Computed values

Task: estimate the PBE result for a neutral Fe antisite on the Bi site in rhombohedral bismuth ferrite (space group R3c, #161) (30 atoms per supercell, pure elements as reference).
Answer: ΔEf 1.04 eV

Q: What does BLYP give for a neutral O vacancy (site 3 of 4) in orthorhombic Mo1 O9 Re2 (space group Cmmm, #65) (24 atoms per supercell, pure elements as reference) (remark: doubtful: it includes the strain energy of another functional's geometry)?
A: The ΔEf is 3.17 eV.

Task: estimate the LDA result for a neutral Sb antisite on the Al site (next to 2 P and 2 Sb) in orthorhombic ordered AlP0.75Sb0.25 (space group Amm2, #38) (32 atoms per supercell, pure elements as reference) (remark: doubtful: it includes the strain energy of another functional's geometry).
Answer: ΔEf 2.44 eV

Task: estimate the SevenNet-0 (machine-learned potential) result for a neutral Ta-on-W antisite in Ta2WMoN4 (space group P-6m2) (32-atom cell, from the pure elements).
Answer: ΔEf -1.47 eV